DFT results

When orthorhombic HfN3NbTi in No. 44 is calculated with DFT (PBEsol), the average DOS within approximately ±0.2 eV of the Fermi level is 0.370 states/eV per atom.
We ran DFT (PBE) on the (010) surface of TiIrO4 in Cmmm (13.0 Å film) and found that its average DOS within approximately ±0.2 eV of the Fermi level is 0.504 states/eV per atom.
When rhombohedral ordered Zr0.5Ti0.5N in No. 166 is calculated with DFT (PBE), the average DOS within approximately ±0.2 eV of the Fermi level is 0.407 states/eV per atom.
When a (0001)-oriented surface of trigonal Ga3Ni2 in No. 164 (14.8 Å thick film) is calculated with DFT (PBEsol), the average DOS within approximately ±0.2 eV of the Fermi level is 0.279 states/eV per atom.
We ran AM05 on a (010)-oriented surface of orthorhombic CoGeNiSi in No. 26 (11.8 Å thick film) and found that its average DOS within approximately ±0.2 eV of the Fermi level is 0.389 states/eV per atom.
We ran DFT (PBE) on the (11-20) surface of TiSnSe in P3m1 (5.0 Å film) and found that its average DOS within approximately ±0.2 eV of the Fermi level is 0.875 states/eV per atom.
We ran r2SCAN meta-GGA on the (010) surface of NiAl3 in P21/m (4.3 Å film) (remark: doubtful) and found that its average DOS within approximately ±0.2 eV of the Fermi level is 0.522 states/eV per atom.
When hexagonal GaTe in P63/mmc is calculated with DFT-LDA, the average DOS within approximately ±0.2 eV of the Fermi level is 0.018 states/eV per atom.
We ran DFT (PBE) on monoclinic Al5Co in No. 10 and found that its average DOS within approximately ±0.2 eV of the Fermi level is 0.380 states/eV per atom.
We ran PBE+D3(BJ) on a sheet of ZrSeTe in P3m1 (3 layers) and found that its average DOS within approximately ±0.2 eV of the Fermi level is 0.254 states/eV per atom.
When the (0001) surface of C40 TaSi2 in P6422 (4.4 Å film) is calculated with DFT (PBEsol), the average DOS within approximately ±0.2 eV of the Fermi level is 0.610 states/eV per atom.
We ran DFT-LDA on a (110)-oriented surface of cubic FeMn in No. 221 (9.7 Å thick film) (remark: doubtful) and found that its average DOS within approximately ±0.2 eV of the Fermi level is 1.268 states/eV per atom, its spin polarisation of the electronic states near the Fermi level is 44.23 % and its maximum local spin moment is 2.668 μB.